HfSiO₄ (hafnium silicate) in I4₁/amd, Se incorporated on the O sublattice by DFT (r2SCAN) => nearest-neighbor Se-Si distance (charge state +1) 2.14 angstrom, Se off-site displacement, q = +1 0.45 angstrom, nearest-neighbor Se-Si distance (charge state 0) 2.08 angstrom, Se off-site displacement, q = 0 0.43 angstrom, nearest-neighbor Se-Si distance (charge state -2) 2.40 angstrom, Se off-site displacement, q = -2 0.31 angstrom